{"formula": "nickel tin antimonide (NiSn4Sb5)", "sg": "No. 69", "xc": "HSE03", "calculated bandgap energy [eV]": 0.00}
{"formula": "hafnium phosphide (Hf3P)", "sg": "No. 63", "case": "(010) slab, thickness t = 5.1 Å", "xc": "SOGGA", "N(E) within ~0.2 eV of EF [states/eV per atom]": 1.306}
{"formula": "MoCoNi2", "sg": "I4/mmm", "case": "(100) surface, 8.7 Å film", "xc": "DFT-PBEsol", "calculated bandgap energy [eV]": 0.00}
{"formula": "O7P2Zr(001) surface", "sg": "No. 58", "case": "thickness t = 8.2 Å", "xc": "DFT-r2SCAN", "conduction band minimum below the vacuum level [eV]": 5.26}
{"formula": "1T-PtSe2", "case": "Ag_Pt center, 1 in every 9 substituted", "xc": "HSE12s", "N(E) within ~0.4 eV of EF [states/eV per atom]": 0.144}
{"formula": "SrAgBi", "sg": "P4/nmm", "case": "(001) surface, 15.0 Å film", "xc": "DFT-r2SCAN", "γ_surf [J m-2]": 0.36}
{"formula": "fluorite-type Al2Pt", "sg": "No. 225", "case": "Ti_Pt center, 1 in every 8 substituted", "xc": "DFT-HSE06", "N(E) within ~0.4 eV of EF [states/eV per atom]": 0.378}
{"formula": "hafnium titanium bismuth phosphide (HfTi3Bi2P2)", "sg": "No. 156", "xc": "DFT-PBEsol", "minimum optical phonon frequency ω_min at the Γ point (imaginary modes negative) [cm^-1]": 70.89}